Simulation summary

NbSi2 (P3_112), Zr at the Nb position, 1 out of 9 / PET-MAD-S 1.6 (machine-learned potential) / substitution energy E_sub 0.2 eV